Computed values

Q: What does optPBE-vdW give for a (0001)-oriented slab of AgIn₂Ni₂ (about 10 Å thick (on the ordered crystal's own axes), with Pd for the outermost In)?
A: The E_vac − EF is 4.41 eV.

Task: estimate the r2SCAN result for the neutral point defect V_Ag in AgRh₂Sc₃ (No. 123) (24-atom cell, from the pure elements) (remark: doubtful).
Answer: defect formation enthalpy ΔHf 1.18 eV

Q: What does r2SCAN+SOC give for Au substituting for Cu (next to 8 Cu and 4 Rh) in Rh2Cu5 (P-1) (1 in 20) (remark: doubtful: it includes the strain energy of another functional's geometry)?
A: The substitutional energy is 0.12 eV.

Q: What does PBEsol give for the (10-11) surface of Cu2SnP2 (P-3m1) (5.9 Å film)?
A: The surface energy per unit area is 0.59 J/m2.

Task: estimate the BLYP result for the point defect Cu_Pd (next to 8 Ag and 4 Pd) in Ag₅Pd₄ (No. 12) (1 in 16) (remark: doubtful: it includes the strain energy of another functional's geometry).
Answer: substitutional energy 0.19 eV

Q: What does HSE06 give for Pd4Au4Ag (I4/mmm)?
A: The calculated energy gap is 0.00 eV.

Q: What does LDA give for BiGaSnTe (No. 160)?
A: The incompressibility is 32 GPa.

Task: estimate the r2SCAN+SOC result for the neutral point defect V_La (site 1 of 2) in La₈Sn₅Te (No. 82) (28-atom cell, from the pure elements) (remark: doubtful: it includes the strain energy of another functional's geometry).
Answer: defect formation enthalpy ΔHf 2.13 eV

Task: estimate the r2SCAN result for the point defect Nb_Ti (8-fold site) in CuSb₃Ti₅ (No. 193) (1 in 20).
Answer: mean density of states in a window of roughly ±0.4 eV centred on EF 0.650 states/eV per atom

Task: estimate the MACE-MPA-0 (machine-learned potential) result for BiSeY (No. 129).
Answer: V/N 27.5 Å^3/atom

Q: What does HSE06 give for the (0001) surface of Sc4IrNi2 (R-3m) (14.4 Å film)?
A: The calculated energy gap is 0.00 eV.

Task: estimate the r2SCAN+rVV10 result for a (010)-oriented MoO₈TiV₂ surface (No. 35) (9.9 Å film).
Answer: mean density of states in a window of roughly ±0.2 eV centred on EF 0.187 states/eV per atom, spin polarisation of the electronic states near the Fermi level 99.60 % and largest local spin magnetic moment μ_spin 1.420 μB

Task: estimate the r2SCAN+rVV10 result for BaMnP₂S₈ (No. 147).
Answer: reciprocal of the direction-averaged inverse hole effective mass 1.170 m_e and largest local spin magnetic moment μ_spin 3.120 μB

Q: What does r2SCAN give for a two-dimensional structure of Cl₆MgV₂ (No. 12) (1 layer) (remark: not the ground state)?
A: The largest local spin magnetic moment μ_spin is 2.625 μB.

Q: What does LDA give for a (100)-oriented zircon-type ytterbium vanadate surface (3.5 Å film)?
A: The net magnetic moment μ is 0.17 μB/atom.

Q: What does r2SCAN give for the point defect Sr_Ba in BaLaMgO₆Ru (No. 82) (1 in 4) (remark: not the ground state)?
A: The cell length a is 5.586 Å, the c is 8.038 Å, the mean dopant–neighbour distance over the 12 closest atoms is 2.784 Å and the relative change in volume per atom is -0.961 %.

Task: estimate the r2SCAN+SOC result for In₂N₄ScY (No. 99) (remark: doubtful: it includes the strain energy of another functional's geometry).
Answer: E_form -0.97 eV per atom

Q: What does PBEsol give for Ag₂S₃TeY₂ (No. 8)?
A: The effective mass of electrons is 0.37 m_e.

Task: estimate the rVV10 result for the point defect Cu_Ag in AgO₅Se₂ (No. 2) (1 in 4) (remark: doubtful).
Answer: largest local spin magnetic moment μ_spin 0.485 μB

Q: What does PBEsol give for the (110) surface of Ti5Ru4Al (P4/mmm) (6.5 Å film)?
A: The mean density of states in a window of roughly ±0.2 eV centred on EF is 0.887 states/eV per atom.

Task: estimate the PBEsol result for Al₃Mn₄Rh₈Si (No. 221).
Answer: MnRh₂Al–MnRh₂Si mixing energy (Fm-3m endmembers as reference) -19.84 meV/atom

Task: estimate the revTPSS result for the neutral point defect V_Sb in Ag₆SbSn (No. 123) (32-atom cell, from the pure elements) (remark: doubtful: it includes the strain energy of another functional's geometry).
Answer: defect formation enthalpy ΔHf 1.74 eV

Task: estimate the LDA result for CuF₁₂V₂ (No. 2) (remark: doubtful: it includes the strain energy of another functional's geometry).
Answer: E_form -2.77 eV per atom

Task: estimate the HSE06 result for the point defect N_O (site 7 of 7) in CsHO₇S₂ (No. 2) (1 in 28).
Answer: calculated widest DOS gap near the Fermi level EF 4.444 eV, calculated occupied-unoccupied gap 2.997 eV, net spin magnetic moment per cell 1 μB and largest local spin magnetic moment μ_spin 0.554 μB